Task: estimate the r²SCAN ΔSCF on r²SCAN+rVV10 geometries result for a surface Pd atom (bonded to 9 Pd, and to Mo of the adsorbate; 0.1 Å below the adsorbate-free surface's top heavy atom; one of 2 alike) beside the adsorbed product of the step MoCl5 → MoCl4* + Cl* on clean Pd(111) (surface coverage 0.95 nm⁻²) (remark: its lab check passed, but had no case like this; may be in another magnetic state; the product may have lower forms).
Answer: initial-state contribution to the Pd 3d5/2 core-level shift relative to the substrate peak 0.41 eV